Calculated properties

*Ru(PF3)4 → *Ru(PF3)3 + *PF3 on the Al-terminated (100) facet of RuAl; rev-vdW-DF2; transition-state Ru–P bond length for the bond being broken 2.88 Å; absolute value of the transition-state imaginary frequency, frozen slab 156 cm^-1; Bader charge on the adsorbate in the transition state (net) -2.19 e; zero-point energy contribution to the forward activation barrier -0.03 eV